Relaxed structures from a DFT study of interstitial H in amorphous Ga-Sn-Zn oxide (Ga:Sn:Zn = 1:2:4)

They can include metastable forms and reference structures, such as a clean host or a free molecule. Learned potentials proposed many of the starting structures, and made any amorphous part.

A periodic cell (Ga10HO95Sn20Zn40, charge +1), relaxed in r2SCAN:
166
Lattice="12.6784 0 0 0 12.6784 0 0 0 12.6784" pbc="T T T"
O 8.947 10.302 0.075
O 12.512 9.587 0.196
O 5.947 1.437 0.263
O 8.671 5.609 0.309
O 2.947 9.308 0.305
O 5.648 5.956 0.419
Zn 5.084 11.93 0.454
Zn 2.539 0.566 0.572
Zn 11.598 12.479 0.771
Zn 3.101 3.705 0.924
O 10.653 7.665 0.896
O 8.293 0.463 0.97
O 10.297 2.584 1.017
Zn 8.549 3.77 0.955
O 0.918 6.612 1.135
Sn 12.367 2.958 1.236
Zn 8.792 11.346 1.644
O 7.811 7.744 1.849
Sn 12.444 8.243 1.762
O 1.441 3.713 1.898
Zn 9.424 6.596 2.046
O 12.461 1.15 2.06
O 11.631 4.58 2.084
Ga 5.014 5.99 2.126
Sn 6.767 1.295 2.186
Zn 3.101 8.969 2.225
O 5.803 12.105 2.17
O 7.449 3.144 2.316
O 4.229 4.341 2.305
O 10.581 11.972 2.354
O 2.619 0.114 2.481
Zn 9.969 1.22 2.649
O 4.294 7.561 2.657
O 1.279 8.975 2.815
Sn 0.672 5.352 2.88
O 11.088 9.204 3.081
O 4.953 1.617 3.216
O 8.119 10.509 3.248
Ga 0.994 0.51 3.299
O 11.974 6.877 3.283
O 9.165 5.294 3.402
Ga 7.738 8.724 3.372
O 3.988 10.326 3.425
O 6.159 5.917 3.569
Sn 4.36 12.342 3.583
Ga 4.767 3.368 3.718
O 8.025 0.731 3.779
Zn 10.675 4.21 3.815
H 4.785 9.907 3.791
O 2.167 6.041 3.99
Sn 11.258 10.905 4.035
O 10.398 2.31 4.228
O 0.403 11.672 4.232
Zn 5.038 7.336 4.444
Zn 1.574 7.838 4.38
O 0.996 1.792 4.561
O 12.496 4.501 4.636
Sn 7.593 4.977 4.552
O 8.987 7.998 4.633
O 6.42 8.647 4.697
O 6.283 3.441 4.772
Sn 11.018 7.763 4.831
Sn 7.823 11.635 4.915
O 5.859 11.964 5.008
O 9.905 11.942 5.074
Zn 8.654 2.004 5.189
O 3.641 3.427 5.269
O 3.283 12.533 5.309
Zn 12.036 2.339 5.393
Zn 1.956 11.061 5.404
Zn 2.631 1.736 5.47
Zn 2.907 5.285 5.606
O 2.159 9.184 5.567
O 11.319 9.588 5.692
O 8.582 3.782 5.946
O 0.178 7.32 5.859
O 10.541 6.12 6.014
O 4.178 6.763 6.08
O 7.343 6.152 6.221
Zn 5.305 2.891 6.311
Sn 7.696 8.256 6.312
O 8.001 10.258 6.367
Sn 12.42 5.397 6.478
O 8.328 0.594 6.723
Zn 3.579 8.497 6.692
Zn 4.973 11.855 6.698
O 11.607 0.855 6.795
Ga 10.078 12.505 6.834
Zn 0.715 8.956 6.974
O 12.273 3.43 7.093
O 1.736 5.246 7.222
O 5.165 1.359 7.408
O 2.107 1.578 7.375
O 4.272 10.158 7.425
O 1.431 11.045 7.411
Zn 0.715 0.125 7.547
Ga 7.746 4.291 7.502
O 5.79 4.379 7.542
Zn 5.49 6.378 7.49
Zn 10.398 9.478 7.493
Zn 1.494 3.369 7.785
O 9.106 8.056 7.835
Zn 9.818 6.244 7.872
O 6.382 8.061 7.911
O 10.298 11.296 8.137
O 2.34 8.354 8.309
Ga 3.588 1.193 8.433
Zn 11.621 1.933 8.426
O 12.122 9.118 8.412
O 6.128 11.813 8.365
Sn 7.099 0.856 8.503
O 11.677 5.872 8.47
O 7.623 2.763 8.604
Zn 6.001 9.868 8.622
O 8.424 5.308 8.893
Zn 2.341 6.47 8.871
Sn 2.778 10.348 8.854
Ga 4.857 3.962 9.061
O 4.149 5.698 9.176
O 12.56 0.272 9.303
O 3.375 12.301 9.27
Zn 12.145 10.912 9.387
O 3.608 2.718 9.47
Zn 7.8 7.795 9.539
O 0.941 3.41 9.626
Zn 12.384 7.671 9.568
O 10.801 3.046 9.693
Zn 9.169 11.163 9.735
O 7.63 9.856 9.843
O 8.456 0.285 9.993
Sn 12.169 4.675 10.008
Zn 7.787 3.943 10.234
O 4.41 9.938 10.174
O 5.949 1.12 10.302
O 0.931 6.223 10.318
O 1.327 10.347 10.295
Zn 5.035 11.928 10.309
O 5.736 3.998 10.726
O 6.535 6.695 10.742
O 10.736 10.473 10.654
Zn 2.17 3.187 11.027
O 11.128 7.488 10.96
Zn 0.074 0.665 11.109
Sn 4.768 5.807 11.21
O 3.519 7.348 11.371
Zn 4.891 2.292 11.523
O 8.6 8.101 11.507
Sn 10.485 2.474 11.612
Sn 7.505 0.764 11.746
O 8.432 2.742 11.659
O 11.19 4.53 11.744
Ga 4.325 8.947 11.742
Ga 7.433 9.941 11.694
O 10.841 0.53 11.802
O 6.498 11.597 11.791
O 3.077 4.806 11.931
O 0.095 2.478 12.019
Sn 10.449 9.079 11.995
Zn 1.844 6.441 12.122
Zn 10.384 6.186 12.162
Sn 1.621 10.569 12.232
O 3.433 11.817 12.227
O 3.128 2.168 12.383
O 6.048 8.892 12.46
Sn 7.259 7.117 12.645
O 0.78 12.316 12.658

A periodic cell (Ga10HO95Sn20Zn40, charge +1), relaxed in HSE06:
166
Lattice="12.6784 0 0 0 12.6784 0 0 0 12.6784" pbc="T T T"
O 8.949 10.287 0.069
O 12.525 9.575 0.191
O 5.948 1.413 0.253
O 8.658 5.611 0.318
O 2.943 9.309 0.287
O 5.646 5.972 0.42
Zn 5.091 11.925 0.439
Zn 2.527 0.569 0.569
Zn 11.602 12.5 0.778
Zn 3.082 3.707 0.936
Zn 8.534 3.755 0.946
O 10.65 7.679 0.9
O 8.276 0.448 0.952
O 10.296 2.584 1.027
O 0.894 6.61 1.135
Sn 12.353 2.961 1.256
Zn 8.813 11.345 1.631
O 7.796 7.74 1.849
Sn 12.441 8.247 1.758
O 1.415 3.734 1.895
Zn 9.402 6.587 2.044
O 12.476 1.16 2.065
O 11.62 4.577 2.097
Ga 5.014 5.982 2.126
Sn 6.764 1.272 2.172
Zn 3.107 8.964 2.209
O 5.789 12.109 2.167
O 7.417 3.113 2.28
O 4.241 4.33 2.302
O 10.586 11.983 2.366
O 2.625 0.144 2.491
Zn 9.958 1.221 2.679
O 4.286 7.545 2.659
O 1.282 8.957 2.799
Sn 0.649 5.363 2.88
O 11.11 9.219 3.08
O 4.977 1.61 3.226
O 8.114 10.508 3.231
Ga 0.997 0.511 3.308
O 11.963 6.89 3.284
O 9.137 5.289 3.418
Ga 7.75 8.725 3.367
O 3.99 10.339 3.404
O 6.147 5.891 3.575
Sn 4.36 12.349 3.578
Ga 4.808 3.365 3.708
O 8.026 0.724 3.771
Zn 10.663 4.221 3.834
H 4.784 9.922 3.768
O 2.138 6.037 3.986
Sn 11.26 10.907 4.035
O 10.387 2.319 4.247
O 0.398 11.669 4.223
Zn 5.056 7.335 4.435
Zn 1.558 7.841 4.377
O 0.988 1.78 4.579
O 12.487 4.515 4.641
Sn 7.588 5 4.582
O 9.003 8.012 4.629
O 6.438 8.644 4.688
O 6.31 3.443 4.776
Sn 11.024 7.767 4.832
Sn 7.821 11.629 4.882
O 5.866 11.96 4.991
O 9.899 11.928 5.07
Zn 8.643 2.007 5.2
O 3.666 3.426 5.253
O 3.289 12.535 5.293
Zn 12.029 2.333 5.409
Zn 1.96 11.059 5.406
Zn 2.636 1.743 5.465
Zn 2.904 5.287 5.592
O 2.161 9.181 5.567
O 11.315 9.585 5.677
O 0.169 7.319 5.863
O 8.574 3.797 5.962
O 10.553 6.129 6.009
O 4.183 6.768 6.074
O 7.338 6.194 6.205
Zn 5.307 2.903 6.311
Sn 7.708 8.278 6.301
O 7.987 10.272 6.335
Sn 12.42 5.399 6.477
O 8.334 0.608 6.741
Zn 3.574 8.499 6.699
Zn 4.992 11.847 6.689
O 11.591 0.847 6.806
Ga 10.066 12.493 6.83
Zn 0.735 8.944 6.986
O 12.267 3.438 7.097
O 1.726 5.244 7.21
O 5.181 1.363 7.411
O 2.12 1.587 7.377
Zn 5.537 6.375 7.436
O 4.272 10.163 7.431
O 1.445 11.051 7.416
Ga 7.763 4.241 7.534
Zn 10.423 9.473 7.49
Zn 0.726 0.133 7.566
O 5.815 4.375 7.555
Zn 1.476 3.371 7.797
O 9.11 8.062 7.813
Zn 9.811 6.245 7.858
O 6.4 8.071 7.896
O 10.286 11.287 8.131
O 2.348 8.364 8.319
Ga 3.604 1.201 8.428
Zn 11.604 1.917 8.434
O 12.135 9.112 8.417
O 6.139 11.813 8.36
Sn 7.103 0.846 8.509
O 11.672 5.856 8.471
O 7.624 2.74 8.632
Zn 5.997 9.864 8.621
O 8.435 5.287 8.889
Zn 2.348 6.472 8.879
Sn 2.784 10.359 8.852
Ga 4.872 3.978 9.07
O 4.152 5.694 9.195
O 12.56 0.265 9.311
O 3.389 12.306 9.255
Zn 12.15 10.899 9.401
O 3.624 2.73 9.456
Zn 7.79 7.807 9.539
O 0.94 3.416 9.644
Zn 12.364 7.656 9.572
O 10.813 3.032 9.711
Zn 9.174 11.155 9.737
O 7.628 9.849 9.851
O 8.438 0.27 9.999
Sn 12.161 4.664 10.004
O 4.403 9.943 10.171
O 5.954 1.116 10.3
Zn 7.784 3.937 10.253
O 0.92 6.21 10.315
O 1.349 10.36 10.297
Zn 5.052 11.924 10.285
O 5.735 4.005 10.736
O 10.736 10.46 10.663
O 6.537 6.688 10.753
Zn 2.221 3.224 11.002
O 11.115 7.497 10.966
Zn 0.054 0.672 11.119
Sn 4.773 5.814 11.216
O 3.527 7.345 11.372
Zn 4.898 2.288 11.531
O 8.596 8.095 11.517
Sn 10.495 2.481 11.63
Sn 7.502 0.755 11.742
O 8.444 2.724 11.662
O 11.166 4.543 11.717
Ga 4.321 8.946 11.733
Ga 7.432 9.934 11.697
O 10.829 0.541 11.812
O 6.501 11.591 11.782
O 3.091 4.819 11.941
O 0.043 2.489 12.043
Sn 10.444 9.073 11.998
Zn 1.839 6.441 12.121
Zn 10.373 6.193 12.166
Sn 1.623 10.571 12.229
O 3.414 11.809 12.252
O 3.123 2.178 12.382
O 6.045 8.887 12.447
Sn 7.256 7.119 12.645
O 0.775 12.305 12.654

A periodic cell (Ga10O95Sn20Zn40), relaxed in r2SCAN:
165
Lattice="12.6784 0 0 0 12.6784 0 0 0 12.6784" pbc="T T T"
O 0.749 12.326 0.022
O 8.956 10.328 0.059
O 5.932 1.413 0.264
O 8.67 5.618 0.329
O 2.921 9.262 0.335
O 12.496 9.605 0.267
O 5.643 5.96 0.446
Zn 5.076 11.931 0.457
Zn 2.52 0.596 0.598
Zn 11.57 12.473 0.78
Zn 3.082 3.694 0.931
O 10.65 7.673 0.915
O 8.285 0.451 0.951
O 10.255 2.601 1.004
Zn 8.546 3.784 0.979
Sn 12.32 2.993 1.206
O 0.894 6.6 1.151
Zn 8.765 11.341 1.652
Sn 12.44 8.236 1.803
O 1.405 3.715 1.881
O 7.82 7.761 1.87
O 12.353 1.208 2.09
O 11.595 4.588 2.103
Zn 9.432 6.609 2.073
Sn 6.781 1.275 2.186
Ga 4.987 5.989 2.153
O 5.832 12.07 2.166
O 7.425 3.139 2.312
O 4.217 4.326 2.312
Zn 3.145 9.06 2.271
O 10.557 11.96 2.354
O 2.608 0.354 2.507
Zn 10.017 1.22 2.677
O 4.243 7.556 2.657
Sn 0.647 5.341 2.896
O 1.276 8.929 2.882
O 11.075 9.189 3.107
O 4.998 1.587 3.229
Ga 0.956 0.603 3.279
O 11.944 6.859 3.303
O 8.15 10.5 3.277
O 9.136 5.285 3.403
Ga 7.745 8.722 3.407
O 3.615 10.5 3.438
O 6.141 5.961 3.586
Sn 4.385 12.307 3.582
Ga 4.739 3.326 3.715
O 8.041 0.717 3.776
Zn 10.651 4.222 3.853
O 2.159 5.995 4
Sn 11.25 10.904 4.028
O 0.404 11.671 4.083
O 10.384 2.319 4.254
Zn 5.003 7.444 4.428
Zn 1.586 7.777 4.439
Sn 7.558 4.98 4.547
O 0.965 1.802 4.614
O 12.475 4.499 4.655
O 9.004 7.976 4.658
O 6.461 8.627 4.749
Zn 2.11 10.809 4.661
O 6.245 3.457 4.775
Sn 11.028 7.759 4.867
Sn 7.83 11.623 4.946
O 5.884 11.972 5.035
O 9.92 11.948 5.082
Zn 8.634 1.996 5.187
O 3.613 3.391 5.264
O 3.303 12.506 5.332
Zn 12.008 2.345 5.43
Zn 2.63 1.657 5.47
Zn 2.922 5.261 5.615
O 2.092 9.18 5.618
O 11.344 9.602 5.708
O 8.554 3.773 5.931
O 0.169 7.306 5.881
O 10.536 6.106 6.044
O 4.158 6.785 6.064
O 7.342 6.125 6.247
Zn 5.276 2.889 6.314
Sn 7.707 8.228 6.338
O 8.066 10.23 6.387
Sn 12.421 5.391 6.504
O 8.333 0.578 6.721
Zn 3.517 8.495 6.732
Zn 4.861 11.816 6.655
O 11.625 0.844 6.802
Ga 10.095 12.507 6.844
Zn 0.642 9.09 6.958
O 12.268 3.427 7.12
O 1.744 5.225 7.231
O 5.161 1.378 7.434
O 2.108 1.552 7.389
Zn 0.746 0.082 7.513
Ga 7.724 4.308 7.485
O 5.764 4.388 7.538
Zn 5.459 6.387 7.478
Zn 10.35 9.484 7.504
O 4.239 10.138 7.474
O 1.251 10.954 7.693
Zn 1.496 3.345 7.782
Zn 9.825 6.228 7.904
O 6.377 8.049 7.928
O 9.094 8.03 7.869
O 10.317 11.301 8.147
O 6.098 11.807 8.334
O 2.334 8.326 8.362
O 12.048 9.033 8.409
Sn 7.082 0.848 8.479
Ga 3.586 1.172 8.454
Zn 11.671 1.908 8.464
O 11.676 5.847 8.499
O 7.601 2.76 8.579
Zn 6 9.867 8.604
O 8.415 5.291 8.898
Zn 2.334 6.457 8.893
Sn 2.753 10.316 8.924
Ga 4.854 3.958 9.065
O 4.145 5.691 9.197
O 12.585 0.304 9.307
Zn 12.234 10.863 9.331
O 3.375 12.29 9.312
O 3.603 2.716 9.472
O 0.942 3.399 9.628
Zn 12.389 7.637 9.582
Zn 7.79 7.799 9.558
O 10.792 3.039 9.698
O 7.639 9.867 9.839
Zn 9.222 11.176 9.767
O 8.44 0.274 9.98
Sn 12.168 4.65 10.034
Zn 7.783 3.922 10.216
O 4.411 9.933 10.215
O 5.946 1.114 10.294
Zn 5.077 11.902 10.264
O 0.928 6.196 10.35
O 1.33 10.276 10.396
O 5.733 3.991 10.731
O 10.798 10.473 10.653
O 6.542 6.689 10.767
Zn 2.19 3.195 11.009
O 11.137 7.487 10.992
Zn 0.052 0.629 11.12
Sn 4.774 5.801 11.228
O 3.525 7.339 11.39
Zn 4.89 2.281 11.524
O 8.596 8.115 11.527
Sn 10.456 2.455 11.606
O 8.408 2.728 11.644
Sn 7.493 0.752 11.737
Ga 7.435 9.936 11.69
O 10.808 0.513 11.807
O 11.178 4.522 11.765
Ga 4.312 8.943 11.78
O 6.483 11.587 11.782
O 3.078 4.807 11.946
O 0.058 2.463 12.011
Sn 10.465 9.092 12.004
Zn 1.85 6.448 12.149
Zn 10.393 6.189 12.193
Sn 1.612 10.571 12.311
O 3.386 11.8 12.318
O 3.123 2.174 12.369
O 6.05 8.893 12.476
Sn 7.258 7.122 12.672

A periodic cell (Ga10HO95Sn20Zn40, charge -1), relaxed in r2SCAN:
166
Lattice="12.6784 0 0 0 12.6784 0 0 0 12.6784" pbc="T T T"
O 8.933 10.383 0.073
O 2.78 9.113 0.184
O 12.486 9.577 0.202
O 6.103 1.83 0.253
O 5.576 5.982 0.35
O 8.654 5.659 0.369
Zn 2.723 0.483 0.566
Zn 11.658 12.491 0.742
Zn 3.068 3.636 0.835
Zn 5.119 11.061 0.824
O 8.362 0.583 0.92
O 10.671 7.66 0.902
O 10.262 2.685 1.01
Sn 12.383 3.018 1.152
O 0.953 6.551 1.162
Zn 8.789 4.024 1.461
Zn 8.749 11.469 1.627
O 7.842 7.932 1.759
Sn 12.487 8.197 1.751
O 1.467 3.689 1.925
O 12.413 1.227 2.056
Sn 6.836 1.415 2.146
O 11.67 4.571 2.12
Ga 4.937 5.927 2.069
Zn 9.395 6.773 2.127
O 6.014 12.249 2.064
O 4.268 4.231 2.178
Zn 3.105 8.993 2.169
O 10.627 11.973 2.294
O 2.7 0.349 2.489
O 4.19 10.507 2.505
O 4.093 7.423 2.647
Zn 10.115 1.218 2.687
O 7.471 3.286 2.651
O 1.309 8.896 2.835
Sn 0.718 5.313 2.943
O 11.151 9.195 3.046
Ga 1.024 0.57 3.226
O 8.247 10.555 3.245
O 5.143 1.57 3.343
O 9.13 5.249 3.274
O 6.304 6.115 3.284
O 11.988 6.843 3.272
Ga 7.748 8.805 3.345
Sn 4.504 12.248 3.445
O 8.145 0.737 3.691
Ga 4.413 3.203 3.655
Zn 10.686 4.306 3.881
Sn 11.305 10.914 3.968
O 0.477 11.648 4.074
O 10.467 2.373 4.242
O 2.194 5.897 4.164
Sn 7.393 4.842 4.319
Zn 5.083 7.411 4.314
Zn 1.686 7.76 4.382
H 3.112 2.928 4.549
O 9.048 7.958 4.499
O 0.984 1.691 4.632
O 12.491 4.512 4.682
O 6.471 8.683 4.677
O 5.607 3.94 4.835
Sn 11.061 7.801 4.797
Sn 7.927 11.665 4.922
O 5.948 11.85 4.908
O 10.039 12.019 5.025
Zn 8.764 1.915 5.144
O 3.386 12.378 5.19
Zn 1.942 11.021 5.316
Zn 12.08 2.383 5.426
Zn 2.645 1.51 5.496
O 2.274 9.168 5.495
O 11.348 9.638 5.646
O 8.265 3.649 5.74
O 0.167 7.387 5.809
Zn 2.96 5.4 5.92
O 10.547 6.124 5.99
O 7.368 6.153 6.024
O 4.286 6.853 6.016
Sn 7.752 8.212 6.234
O 8.288 10.171 6.243
Zn 5.217 2.952 6.378
Sn 12.415 5.458 6.518
O 8.379 0.523 6.605
Zn 5.002 11.837 6.574
Zn 3.657 8.524 6.7
O 11.638 0.888 6.83
Ga 10.138 12.515 6.822
O 3.491 3.782 6.99
Zn 0.741 8.959 6.961
O 12.375 3.458 7.1
O 1.57 5.55 7.348
Zn 5.685 6.336 7.288
O 1.423 11.006 7.336
O 5.16 1.314 7.374
O 2.112 1.419 7.361
Ga 7.773 4.149 7.434
Zn 10.341 9.524 7.404
O 4.276 10.201 7.426
Zn 0.693 0.07 7.547
O 5.934 4.418 7.628
Zn 1.651 3.429 7.687
O 9.11 8.037 7.823
O 6.413 8.091 7.84
Zn 9.778 6.22 7.851
O 6.347 11.711 8.016
O 10.32 11.319 8.15
O 2.337 8.422 8.274
Ga 3.598 1.158 8.447
O 12.076 9.107 8.373
Sn 7.046 0.766 8.514
Zn 11.79 1.972 8.464
O 7.733 2.603 8.504
O 11.609 5.864 8.512
Zn 5.951 9.919 8.641
Ga 4.463 4.031 8.72
O 8.467 5.173 8.792
Sn 2.772 10.376 8.826
Zn 2.261 6.592 8.961
O 4.036 5.765 9.132
O 12.607 0.254 9.337
O 3.388 12.276 9.323
Zn 12.123 10.894 9.389
O 0.987 3.419 9.526
Zn 12.222 7.651 9.543
Zn 7.734 7.866 9.501
O 3.627 2.613 9.568
O 10.863 3.039 9.708
Zn 9.16 11.146 9.736
O 7.572 9.887 9.858
O 8.377 0.204 10.042
Sn 12.206 4.646 10.014
Zn 7.621 3.874 10.106
O 4.385 9.923 10.161
O 5.864 0.969 10.3
O 1.303 10.364 10.261
O 0.843 6.257 10.386
O 5.665 4.008 10.504
O 6.523 6.752 10.721
O 10.724 10.472 10.674
Zn 4.747 11.941 10.744
Zn 2.155 3.104 11.008
O 10.997 7.497 10.963
Zn 0.138 0.774 11.119
Sn 4.774 5.742 11.088
O 3.499 7.269 11.268
Zn 4.921 2.377 11.41
O 8.352 2.692 11.477
Sn 10.318 2.53 11.596
O 8.512 8.189 11.555
Ga 4.242 8.868 11.674
Ga 7.4 9.964 11.716
O 10.942 0.666 11.825
Sn 7.404 0.761 11.773
O 11.208 4.507 11.773
O 3.063 4.761 11.877
O 0.325 2.559 12.003
Sn 10.398 9.098 12.036
O 6.416 11.573 11.963
Zn 1.872 6.403 12.136
Zn 10.366 6.161 12.191
Sn 1.58 10.533 12.207
O 3.204 2.083 12.342
O 3.505 11.62 12.325
O 5.93 8.958 12.507
Sn 7.21 7.121 12.655
O 0.835 12.318 12.657

A periodic cell (Ga10HO95Sn20Zn40, charge -1), relaxed in HSE06:
166
Lattice="12.6784 0 0 0 12.6784 0 0 0 12.6784" pbc="T T T"
O 8.932 10.368 0.073
O 6.122 1.828 0.249
O 2.789 9.138 0.174
O 12.499 9.566 0.195
O 8.646 5.671 0.376
O 5.584 5.988 0.354
Zn 2.714 0.485 0.565
Zn 11.662 12.508 0.742
Zn 5.108 11.075 0.823
O 8.354 0.576 0.91
Zn 3.056 3.64 0.854
O 10.669 7.678 0.902
O 10.273 2.699 0.998
Sn 12.379 3.014 1.17
O 0.934 6.554 1.164
Zn 8.781 4.024 1.462
Zn 8.767 11.467 1.621
Sn 12.486 8.2 1.745
O 7.82 7.926 1.765
O 1.449 3.704 1.93
O 12.423 1.23 2.06
Sn 6.844 1.406 2.137
O 11.67 4.568 2.123
Ga 4.94 5.925 2.069
Zn 9.378 6.773 2.12
O 6.009 12.256 2.061
O 4.259 4.238 2.195
Zn 3.117 8.99 2.162
O 10.641 11.971 2.299
O 2.702 0.351 2.491
O 4.182 10.524 2.509
O 7.471 3.267 2.646
O 4.104 7.42 2.648
Zn 10.114 1.199 2.725
O 1.312 8.888 2.815
Sn 0.705 5.321 2.941
O 11.171 9.201 3.045
Ga 1.03 0.564 3.229
O 8.239 10.563 3.24
O 5.149 1.565 3.321
O 9.118 5.241 3.275
O 6.296 6.088 3.291
O 11.986 6.852 3.27
Ga 7.758 8.815 3.343
Sn 4.511 12.253 3.441
O 8.154 0.734 3.68
Ga 4.448 3.199 3.653
Zn 10.684 4.307 3.884
Sn 11.315 10.907 3.966
O 0.474 11.646 4.074
O 2.17 5.901 4.157
O 10.47 2.375 4.255
Sn 7.4 4.843 4.326
Zn 5.099 7.405 4.31
Zn 1.66 7.766 4.375
O 9.063 7.967 4.489
O 0.991 1.687 4.629
H 3.159 2.929 4.583
O 12.488 4.522 4.681
O 6.487 8.675 4.671
O 5.64 3.914 4.839
Sn 11.065 7.798 4.792
Sn 7.932 11.672 4.911
O 5.959 11.862 4.893
O 10.048 12.002 5.012
Zn 8.761 1.914 5.148
O 3.395 12.367 5.174
Zn 1.947 11.014 5.318
Zn 12.09 2.378 5.432
Zn 2.645 1.489 5.497
O 2.262 9.159 5.502
O 11.343 9.627 5.631
O 8.267 3.656 5.744
O 0.153 7.384 5.811
Zn 2.949 5.415 5.918
O 10.556 6.123 5.977
O 7.377 6.172 5.998
O 4.288 6.857 6.015
Sn 7.765 8.224 6.221
O 8.277 10.177 6.214
Zn 5.202 2.964 6.397
Sn 12.41 5.457 6.51
O 8.386 0.51 6.58
Zn 5.016 11.829 6.561
Zn 3.648 8.526 6.705
O 11.629 0.878 6.833
Ga 10.134 12.499 6.808
O 3.492 3.802 7.007
Zn 0.751 8.949 6.971
O 12.377 3.465 7.098
Zn 5.718 6.335 7.242
O 1.555 5.556 7.34
O 1.435 11.01 7.343
O 5.155 1.313 7.387
O 2.119 1.425 7.366
Ga 7.768 4.111 7.441
Zn 10.365 9.516 7.402
O 4.275 10.204 7.429
Zn 0.703 0.074 7.567
O 5.938 4.423 7.641
Zn 1.649 3.436 7.697
Zn 9.768 6.21 7.828
O 9.117 8.034 7.794
O 6.434 8.093 7.825
O 6.359 11.712 8.005
O 10.311 11.31 8.14
O 2.342 8.43 8.286
O 12.086 9.106 8.38
Sn 7.018 0.755 8.536
Ga 3.598 1.167 8.456
Zn 11.771 1.962 8.457
O 7.713 2.574 8.502
O 11.602 5.853 8.505
Zn 5.951 9.92 8.634
Ga 4.46 4.047 8.731
O 8.479 5.138 8.774
Sn 2.777 10.381 8.823
Zn 2.255 6.589 8.963
O 4.018 5.759 9.171
O 12.604 0.254 9.344
O 3.392 12.274 9.309
Zn 12.121 10.888 9.404
O 0.988 3.436 9.54
Zn 12.203 7.641 9.546
Zn 7.715 7.875 9.501
O 3.631 2.622 9.57
O 10.876 3.028 9.715
Zn 9.16 11.146 9.73
O 7.568 9.882 9.866
O 8.348 0.191 10.045
Sn 12.197 4.644 9.998
Zn 7.614 3.86 10.107
O 4.378 9.923 10.158
O 5.859 0.964 10.309
O 1.321 10.374 10.263
O 0.827 6.251 10.382
O 5.661 4.018 10.517
O 6.518 6.75 10.734
O 10.717 10.467 10.684
Zn 4.734 11.938 10.75
Zn 2.164 3.13 11.017
O 10.981 7.51 10.966
Zn 0.127 0.788 11.125
Sn 4.774 5.745 11.103
O 3.509 7.266 11.297
Zn 4.923 2.382 11.421
O 8.369 2.672 11.462
Sn 10.329 2.546 11.6
O 8.505 8.186 11.563
O 11.187 4.521 11.734
Ga 4.243 8.87 11.668
Ga 7.396 9.964 11.72
O 10.941 0.689 11.831
Sn 7.404 0.755 11.774
O 3.07 4.769 11.898
O 0.309 2.578 12.023
Sn 10.389 9.095 12.037
O 6.421 11.575 11.963
Zn 1.862 6.399 12.133
Zn 10.357 6.17 12.19
Sn 1.578 10.533 12.201
O 3.497 11.627 12.324
O 3.202 2.094 12.352
O 5.93 8.957 12.497
Sn 7.206 7.127 12.655
O 0.835 12.308 12.651
